When Ruddlesden–Popper Nd2Ti2O5S2 is calculated with r2SCAN, the wavenumber ν̃ of the most intense IR line is 201 cm^-1, the integrated molar absorption coefficient of the strongest IR band is 5701 km/mol, the total infrared absorption intensity is 20357 km/mol and the maximum polar-mode LO frequency ωLO is 1027 cm^-1.
When 4H-ZnS (300 K) is calculated with r2SCAN, the lattice thermal conductivity along the a axis is 32 W/m·K, the phonon thermal conductivity along b is 32 W/m·K and the lattice thermal conductivity κl in the c direction is 30 W/m·K. Experiment gives ZnS (cubic, F-43m) a thermal conductivity of 0.27 W/(cm K) (300 K). Experiment gives ZnS (wurtzite, P63mc) a thermal conductivity of 27 W/(m K) (in the basal plane).